First-principles data

NbAl2LiO6 in R3 by RPA@r2SCAN → formation enthalpy -2.96 eV per atom
Zr2NbIn in P4/mmm by OFR2 → formation enthalpy -0.21 eV per atom
GaInCu2Ti2 in P-6m2 by optB88-vdW (remark: doubtful: it includes the strain energy of another functional's geometry) → formation enthalpy -0.16 eV per atom
Y2CsRbSe4 in P-6m2 by PET-OMAD-S (machine-learned potential) → formation enthalpy -1.76 eV per atom
GaB3N3As in R3m by PET-OMAD-S (machine-learned potential) → formation enthalpy -0.37 eV per atom
Ga3InAs2P2 in Amm2 by PET-MAD-S 1.6 (machine-learned potential) → formation enthalpy -0.42 eV per atom
ZnHgCd2S4 in Cm by GGA-PBEsol → formation enthalpy -0.56 eV per atom
Al2V3HfC2 in P3m1 by mBEEF → formation enthalpy -0.56 eV per atom
InIrFeHf in F-43m by HSE → formation enthalpy -0.34 eV per atom
AlAg2BSe4 in I-4 by PET-OMAD-S (machine-learned potential) → formation enthalpy -0.31 eV per atom
NbTaSc6O2 in Fm-3m by GGA-PBEsol → formation enthalpy -1.11 eV per atom
Bi4As2Se3O in Cm by r²SCAN → formation enthalpy -0.36 eV per atom